* Ag2S8SnY2Zr in No. 12: MACE-MPA-0 (machine-learned potential) G_Hill 21.43 GPa, VRH Young's modulus 57.14 GPa, Poisson's ratio from the Hill-averaged bulk and shear moduli 0.333, longitudinal wave velocity of the polycrystalline aggregate 4.515 km s⁻¹, S-wave velocity of the polycrystalline material 2.259 km s⁻¹, Debye temperature from elastic wave velocities 260.5 K